First-principles data

When PaPuGa6 (No. 187) is calculated with DFT (r2SCAN), the states at the Fermi level per eV per atom of its element (Pa 6d) is 0.29, the states at the Fermi level per eV per atom of its element (Pa 5f) is 1.29, the states at the Fermi level per eV per atom of its element (Pu 6d) is 0.31, the states at the Fermi level per eV per atom of its element (Pu 5f) is 1.38, the states at the Fermi level per eV per atom of its element (Ga 4s) is 0.020 and the states at the Fermi level per eV per atom of its element (Ga 4p) is 0.17. We ran DFT (r2SCAN) on ScHf3Ni12 (No. 123) and found that its reflectance (450 nm) is 58 %, its reflectance (550 nm) is 64 %, its reflectance (633 nm) is 63 % and its reflectance (650 nm) is 63 %. We ran r²SCAN shifted to the HSE06 gap on Li2AgRhCl6 (R3) and found that its onset of direct absorption at 1 per μm is 3.01 eV, its calculated onset above band gap is 0.05 eV, its onset of direct absorption at 10 per μm is 3.28 eV, its direct absorption at 589 nm is 0.00 per μm and its efficiency of an ideal solar cell 0.5 μm thick by direct absorption is 4.4 %. We ran r²SCAN+rVV10 on BaTeF (C2/m) and found that its elastic constant (C11) is 72.7 GPa, its elastic constant (C12) is 22.7 GPa, its elastic constant (C13) is 32.1 GPa, its elastic constant (C22) is 85.6 GPa, its elastic constant (C23) is 29.7 GPa and its elastic constant (C33) is 43.6 GPa. We ran DFT (r2SCAN) on WO3 (Pbcn) and found that its mean Bader basin volume (W) is 9.0 Å³ and its mean Bader basin volume (O) is 14.6 Å³. We ran r²SCAN+U on Ac2FeCrO6 (P4/mmm) and found that its nearest neighbours (Cr–O) is 1.97 Å, its nearest neighbours (Fe–O) is 1.98 Å and its nearest neighbours (Ac–O) is 2.80 Å. We ran DFT (r2SCAN) on Mg3ZrAu4 (No. 123) and found that its magnetic moment is 0.00 μB/atom. When LaCu2AlS4 (No. 23) is calculated with DFT (r2SCAN), the electrons per atom (filled shells, S 3p) is 4.8 and the band centre from the valence band top (filled shells, S 3p) is -4.63 eV. When ScHf2NiCu2Al3 (No. 38) is calculated with DFT (r2SCAN), the elastic constant (C44) is 68.7 GPa, the elastic constant (C55) is 108 GPa and the elastic constant (C66) is 104 GPa. When Zn7Al6 (No. 166) is calculated with DFT (r2SCAN), the formation energy is 0.09 eV/atom. We ran DFT (r2SCAN) on SrPd3P2 (No. 12) and found that its reflectance (450 nm) is 39 %, its reflectance (550 nm) is 42 %, its reflectance (633 nm) is 55 % and its reflectance (650 nm) is 56 %. When Ba6Ag5Ge (No. 71) is calculated with DFT (r2SCAN), the wavelength (dip in reflectance) is 610 nm and the reflectance (dip in reflectance) is 33 %. When EuC2O2N2 (R3c) is calculated with DFT (r2SCAN), the gap slope with pressure is -49.5 meV/GPa, the calculated gap slope with log volume is 2.68 eV, the calculated least direct gap slope with log volume is 2.66 eV, the log moment slope with log volume is -0.01 and the hydrostatic bulk modulus is 54.2 GPa. When K3La3USe8 (No. 166) is calculated with r²SCAN+rVV10, the electron effective mass is 21.00 m_e. When Ca2CoO4 (No. 14) is calculated with r²SCAN+U shifted to the HSE06 gap, the onset of direct absorption at 1 per μm is 3.06 eV, the calculated onset above band gap is 0.03 eV, the onset of direct absorption at 10 per μm is 3.18 eV, the direct absorption at 589 nm is 0.00 per μm and the efficiency of an ideal solar cell 0.5 μm thick by direct absorption is 3.9 %. We ran r²SCAN+rVV10 shifted to the HSE06 gap on RbBa2BiO (No. 123) and found that its refractive index at 589 nm (across c) is 3.20 and its refractive index at 589 nm (along c) is 3.34. We ran DFT (r2SCAN) on Pb(N3)Cl (No. 11) and found that its volume is 17.2 Å³/atom. We ran DFT (r2SCAN) on TiAuZnAl (No. 47) and found that its states at Fermi level with spin-orbit coupling is 0.49 per eV per atom. We ran r²SCAN+rVV10 on In2SnTe (No. 122) and found that its nearest neighbours (In–Sn) is 2.78 Å and its nearest neighbours (In–Te) is 2.93 Å. When Ni2PdZn4 (No. 139) is calculated with DFT (r2SCAN), the width of hyperbolic range is 0.00 eV and the mean interband ε2 from 800 to 2500 nm is 49. When Li3Mn2PaSe6 (No. 12) is calculated with r²SCAN shifted to the HSE06 gap, the calculated onset above band gap is 0.26 eV, the onset of direct absorption at 10 per μm is 2.62 eV, the direct absorption at 589 nm is 0.00 per μm and the efficiency of an ideal solar cell 0.5 μm thick by direct absorption is 13.2 %. We ran DFT (r2SCAN) on Na3Mn2InS6 (No. 2) and found that its magnetic moment is 0.00 μB/atom. When Sr2FeAmO6 (Fm-3m) is calculated with r²SCAN+U, the highest NQR line (O) is 1.00 MHz. When K3Ca2NpO6 (No. 12) is calculated with DFT (r2SCAN), the magnetisation is 0.12 T. We ran DFT (r2SCAN) on SrMgCu2Ge2 (No. 164) and found that its elastic constant (C11) is 161 GPa, its elastic constant (C12) is 43.1 GPa, its elastic constant (C13) is 36.0 GPa, its elastic constant (C33) is 102 GPa, its elastic constant (C44) is 36.7 GPa and its elastic constant (C14) is 11.8 GPa. We ran DFT (r2SCAN) on Cs2(H3PO4)(SeO4) (No. 14) and found that its electron density of states mass is 0.69 m_e, its effective density of conduction states at 300 K is 1.4e+19 per cm³, its distance to the next conduction band is 0.51 eV, its hole density of states mass is 27 m_e, its effective density of valence states at 300 K is 3.6e+21 per cm³ and its distance to the next valence band is 0.00 eV. We ran DFT (r2SCAN) on CaGa2Al4 (No. 136) and found that its interband ε2 (0.5 eV) is 40, its interband ε2 (0.75 eV) is 52, its interband ε2 (1 eV) is 68, its interband ε2 (1.25 eV) is 66, its interband ε2 (1.5 eV) is 62 and its interband ε2 (2 eV) is 35. We ran DFT (r2SCAN) on FeNi2 (No. 12) and found that its resistivity times mean free path along worst axis is 12.0 ×10⁻¹⁶ Ω m² and its spin polarisation of current is 62 %. When BiRh2Te3 (No. 164) is calculated with r²SCAN+rVV10, the interband ε2 (3 eV) is 15 and the interband ε2 (5 eV) is 6.2. We ran r²SCAN+rVV10 on C14H10O4N2 (No. 2) and found that its bulk over shear modulus is 2.03, its longitudinal sound speed is 5.32 km/s, its transverse sound speed is 2.90 km/s, its mean sound speed is 3.23 km/s, its Debye temperature is 459 K and its minimum lattice thermal conductivity is 1.4 W/(m K). We ran DFT (r2SCAN) on Ba6Si2Sb (No. 71) and found that its calculated band gap with spin-orbit coupling is 0.00 eV. When LiMoF6 (No. 12) is calculated with r²SCAN+U, the electron density of states mass is 14 m_e, the effective density of conduction states at 300 K is 1.4e+21 per cm³, the distance to the next conduction band of its spin is 0.00 eV, the distance to the conduction bottom of the other spin is 0.54 eV, the hole mass is 26 m_e and the hole density of states mass is 20 m_e.